compound & case & functional & remark & C_Q(¹⁷O) [MHz] \\
\hline
amorphous InGaZnO4 & O atom (bonded to 2 In and 1 Zn; to 3 In and 1 Zn without the defect; 2.75 Å from the defect) at an O vacancy holding one H (charge -1; as H on metal; the missing O was bonded to 1 In, 1 Ga and 2 Zn; nearest metals Ga at 2.0 Å, In at 2.1 Å, Zn at 2.3 Å, Zn at 2.4 Å and In at 3.6 Å) & HSE06 on r2SCAN geometries & such values missed their lab check; a learned potential made the glass; it may ionize in a larger cell; metals trap two of the electrons, and in HSE06 such forms are almost never as stable as charge +1; the sign means little, as η is near 1 & 2.09 \\